DFT results

Crystal	Case	Theory	Remark	Result
reactant complex of the gas-phase reaction Si(CH3)3(NHSi(CH3)3) + HOSiH2OSiH2OH → Si(CH3)3(OSiH2OSiH2OH) + Si(CH3)3(NH2)	singlet; path: proton relay through the neighboring OH; second reactant: a molecular model of a pair of neighbouring silanols; surface modeled: silica	ωB97X-D3(BJ)	-	entropy at 298 K and 1 bar relative to the separated reactants -199.4 J/(mol K); total Hirshfeld charge on the first reactant's atoms 0.09 e
substitutional N at the O site in amorphous InGaZnO4 quenched at 3 K/ps	charge 0, with N bonded to Ga at 1.88 Å, Zn at 1.90 Å, In at 2.10 Å	r²SCAN	a learned potential made the glass	Bader charge of that N -1.13 e
non-crystalline SiO2 with 4.1 surface OH groups per square nanometer	tetrakis(dimethylamido)hafnium adsorbed on a full inhibitor layer of butanoic acid (bound by nPrCOOH + OH* → C4H7O2* + H2O; 3.4 per nm²), slab cell with a surface area of 1.45 nm²	ωB97M-V//r2SCAN+rVV10	not checked against measurements; one patch of a glass that a learned potential made; the slab has a lower form	molecular adsorption energy (negative if bound) -0.97 eV
amorphous phase of In-Ga-Zn-O with 2:1:1 cation stoichiometry	O atom (neighbours Ga at 2.02 Å (which has 6 O), In at 2.14 Å (4 O), In at 2.27 Å (5 O), In at 2.32 Å (4 O); 2.91 Å from the defect) at an O vacancy (charge +1; the missing O was bonded to 4 In; nearest metals In at 1.9 Å, In at 2.3 Å, In at 2.5 Å, In at 2.7 Å and In at 3.6 Å)	r²SCAN	a learned potential made the glass; this form is never the stable one in HSE06	net s spin on the atom (in its PAW sphere) 0.004 electrons; net p spin on the atom (in its PAW sphere) 0.043 electrons
layered hexagonal (held flat) GaN with Zn on 8.33% of the cation sites and O on 8.33% of the anion sites	stress-free, one quasi-random Ga44Zn4N44O4 cell	HSE06 on r2SCAN+rVV10 geometries	not checked against measurements	energy relative to the wurtzite phase 442.6 meV per formula unit
NaCl-type MgO with 4 Be substituted for Mg per 16 formula units	one quasi-random cell, (111) film clamped to the lattice of NbN, space group P1, pseudocubic axes a ≤ b ≤ c	PBEsol on r2SCAN+rVV10 geometries	not checked against measurements; the rock-salt cell is probably only metastable; the rock-salt cell is far from its ideal form; for one orientation of the dopants	mean Born effective charge of O along a -1.81 e; mean Born effective charge of O along b -1.82 e; mean Born effective charge of O along c -1.95 e
H-covered Si(001)-2×1, with its top layer of Ge	reaction H* + H* → H2(g) (recombinative desorption) with one atom from each of two neighbouring top atoms that aren't dimerised (GeH-H and GeH-H), lateral cell area of 2.36 nm²	HSE06-D3(BJ)//r2SCAN+rVV10 with a ωB97M-V cluster correction	r2SCAN+rVV10 missed its lab check on barriers; a lower path may exist	activation barrier 2.25 eV; reverse barrier (from the adsorbed products) 2.28 eV
freestanding Ga2O3 membrane with (001) faces and 6 cation layers, taken from the β polymorph (C2/m)	indexed on a 12.2 × 3.0 × 5.8 Å cell, 2×1 cell, with 2 × (O replaced by 2 F) on each face per 37 Å² cell	r2SCAN+rVV10	not checked against measurements	effective coordination number in cation layer 1 (counted from the surface, mean of both faces) 4.8; effective coordination number in cation layer 2 (counted from the surface, mean of both faces) 4.9; effective coordination number in cation layer 3 (counted from the surface, mean of both faces) 4.9